Simulation summary

[PBE+D3(BJ)] TaS2, sheet, two layers, turned 180°, S over S: DOS within ~0.2 eV of E_F = 0.744 states/eV per atom, interlayer binding energy of the bilayer = 0.366 J m⁻²